Computed values

Tl2CdF4 (I4/mmm) (on the lattice of Tl2ZnF4) was studied in r2SCAN (remark: without LO-TO splitting), where its highest optical phonon frequency at Γ equals 657 cm⁻¹.

the indium aluminum arsenide In2Al3As5 (Imm2, no. 44) was studied in PBEsol (remark: doubtful), where its static dielectric constant ε_0 equals 14.

Within MACE-MPA-0+D3(BJ) (machine-learned potential), the beryllium cadmium oxide BeCd2O3 (Imm2, no. 44) is found to have a ΔE_f of -1.6 eV/atom.

the cobalt aluminum silicide Co2Al3Si (Pn-3m, no. 224) was studied in r2SCAN, where its mean atomic volume equals 14 Å^3/atom.

Within PBEsol, Hg4Se3S (Amm2, no. 38) (at 2 gigapascals) is found to have a mean atomic volume of 28 Å^3/atom.

LiInSeTe (R3m, no. 160) was studied in HSE06 (remark: doubtful: it includes the strain energy of another functional's geometry), where its ΔE_f equals -0.8 eV/atom.

Within r2SCAN, cadmium silicon phosphide chalcopyrite is found to have a mean atomic volume of 21 Å^3/atom.

In5GaAs3Bi3 (P3m1, no. 156) was studied in r2SCAN, where its density equals 6.401 g/cm3, its ⟨d_NN⟩ equals 2.706 angstrom, its lattice parameter a equals 4.492 angstrom, its c lattice constant equals 22.20 angstrom and its average of the 4 shortest interatomic distances from the Bi site equals 2.860 angstrom.

In5AlP4Sb2 (P3m1, no. 156) (ε_[1-100] = -1.5%, uniaxial) was studied in PBEsol, where its lowest optical-branch frequency at the BZ center (negative for an imaginary mode) equals 23.57 cm⁻¹.

NbMo4Pt2Rh (P-4m2) was studied in MACE-MPA-0 (machine-learned potential), where its mean atomic volume equals 16 Å^3/atom.

Within r2SCAN, antiperovskite Sr3SnO (Pm-3m, no. 221) (remark: doubtful: the gap is so narrow that the bands may be crossed or inverted) is found to have a theoretical E_g of 0.0 eV.

Within PBEsol, Cu3SeF2 (Immm, no. 71) is found to have a theoretical E_g of 0.0 eV.

MgCu2SiOTe3 (Cm, no. 8) was studied in MACE-MPA-0 (machine-learned potential) (remark: without LO-TO splitting), where its highest optical phonon frequency at Γ equals 746 cm⁻¹.

Within SevenNet-0 (machine-learned potential), CoBiTe (Pmn21) (remark: doubtful: it relaxed to a cell whose proportions differ from the given one's by over 8%) is found to have a Hill-averaged shear modulus G_H of 20.51 GPa, a Hill Young's modulus E_H of 56.76 GPa, a VRH Poisson's ratio of 0.383, a v_L (polycrystal) of 3.346 km/s, a polycrystalline transverse sound velocity of 1.455 km/s and a Debye temperature from elastic constants of 173.1 K.

Within PBEsol, In3Al4P4As3 (R3m) (at 3 GPa) is found to have a lowest optical-branch frequency at the BZ center (negative for an imaginary mode) of 30.91 cm⁻¹.

Within HSE06, InGa2AlP2As2 (Cm, no. 8) is found to have a density of 4.467 g/cm3, a ⟨d_NN⟩ of 2.419 angstrom, a lattice parameter a of 13.33 angstrom, a cell parameter along the b axis of 4.007 angstrom, a c lattice constant of 6.966 angstrom and a β (conventional cell) of 100.0 degrees.

Within MACE-MPA-0+D3(BJ) (machine-learned potential), In3Ga5P2As6 (R3m, no. 160) (+1.6% biaxial strain in (0001), no Poisson relaxation) (remark: without LO-TO splitting) is found to have a highest optical phonon frequency at Γ of 345 cm⁻¹.

Within MACE-MPA-0 (machine-learned potential), the cadmium zinc selenide CdZn6Se7 (R3m, no. 160) is found to have a Hill-averaged shear modulus G_H of 22.95 GPa, a Hill Young's modulus E_H of 60.29 GPa, an elastic constant C11 of 90.75 GPa, an elastic constant C12 of 37.44 GPa, an elastic constant C13 of 31.51 GPa and an elastic constant C33 of 102.4 GPa.

Within r²SCAN+SOC, NbTa2Ge2Si4 (C222) is found to have a mean atomic volume of 15 Å^3/atom.

Cs2HgSiSe4 (I-4, no. 82) was studied in PBEsol, where its ΔE_f equals -0.8 eV/atom.

MgTi2Zr intermetallic (P4mm, no. 99) was studied in PET-MAD-S 1.6 (machine-learned potential), where its Hill-averaged shear modulus G_H equals 27.77 GPa, its Hill Young's modulus E_H equals 73.88 GPa, its elastic constant C11 equals 118.7 GPa, its elastic constant C12 equals 31.42 GPa, its elastic constant C13 equals 63.68 GPa and its elastic constant C33 equals 100.4 GPa.

Within optB88-vdW, the barium zirconium arsenide BaZrAs2 (P6_3/mmc, no. 194) is found to have a lowest optical-branch frequency at the BZ center (negative for an imaginary mode) of 57.92 cm⁻¹.

Mg2Sn2Se3Te (Cm, no. 8) was studied in r2SCAN, where its lattice parameter a equals 13.72 angstrom, its cell parameter along the b axis equals 4.138 angstrom, its c lattice constant equals 7.388 angstrom, its density equals 5.227 g/cm3, its ⟨d_NN⟩ equals 2.799 angstrom and its β (conventional cell) equals 99.88 degrees.

the strontium lead telluride Sr4PbTe5 (I4/mmm, no. 139) was studied in r2SCAN, where its mean atomic volume equals 37 Å^3/atom.

the titanium oxide Ti3O (R-3c, no. 167) was studied in LDA (remark: without LO-TO splitting), where its highest optical phonon frequency at Γ equals 583 cm⁻¹.

Within PBEsol, cesium nitrite (Cm, no. 8) (remark: doubtful) is found to have an effective mass of electrons of 6.57 m_e.

Sn2SSe (Cm, no. 8) was studied in PBEsol, where its theoretical E_g equals 0.0 eV.

Within MACE-MPA-0 (machine-learned potential), In3Al2P2As3 (Imm2) (+3% shear strain between [100] and [001]) is found to have a lowest optical-branch frequency at the BZ center (negative for an imaginary mode) of 50.33 cm⁻¹.

the lithium strontium phosphide LiSrP (P6_3/mmc, no. 194) was studied in TPSS, where its theoretical minimum direct band gap equals 1.517 eV.

Within HISS, the molybdenum tungsten oxide MoW3O8 (Pm-3m, no. 221) is found to have a net magnetic moment μ of 0.7 μB/atom.

Within r²SCAN+rVV10, the gallium aluminum nitride GaAlN2 (R3m, no. 160) (biaxial ε_∥ = +2%, (10-10) plane) is found to have a theoretical E_g of 2.7 eV.

the cadmium tin bismuth antimonide CdSnBiSb (Cm, no. 8) was studied in GAM, where its mean atomic volume equals 41 Å^3/atom.